We ran r²SCAN+rVV10 with HSE06 band edges on an I-42d CuBS2(101)/Fm-3m BaTe(100) stack and found that its valence band offset ΔEv (positive if lower in BaTe) is 0.306 eV and its conduction band offset ΔEc (positive if lower in BaTe) is 0.999 eV.